Computed values

formula & symmetry & case & theory & result \\
\hline
rubidium mercury bromide (RbHg2Br5) & P21/m & - & r2SCAN & electronic contribution to the dielectric constant 3.93 \\
Ni5Al6 intermetallic & P-3m1 & spin-orbit: if heavy & linear response in r2SCAN & electron-phonon interaction constant λ 0.28 \\
hafnium niobium carbide (HfNb3C4) & C2/m & - & phonons alone in r2SCAN, at 300 K & mean free path of conduction electrons at room temperature with the r2SCAN meta-GGA 3.6 nm \\
K2CuAs & Cmcm & - & HSEsol & static k value 10 \\